Simulation summary

Within RPBE, Al diffusion along the Σ5 (210)[001] symmetric tilt grain boundary in fcc Cu (remark: the same calculation in r2SCAN missed its lab check) is found to have a diffusion barrier of the Al_CuV_Cu pair along [001] of 0.35 eV, a diffusion barrier of the Al_CuV_Cu pair along [12̄0] of 0.35 eV, an activation energy for migration of the Al interstitial or interstitialcy along [001] of 0.56 eV and an activation energy for migration of the Al interstitial or interstitialcy along [12̄0] of 0.78 eV.